Computed values

| Crystal | Symmetry | Method | Shear modulus [GPa] | Young's modulus [GPa] | Poisson ratio | Density [g/cm³] | Hydrostatic bulk modulus [GPa] | Universal anisotropy index |
|---|---|---|---|---|---|---|---|---|
| Ga₄NiTi₅ | P4/mmm, no. 123 | r2SCAN | 72.8 | 184 | 0.27 | 6.38 | 131 | 0.62 |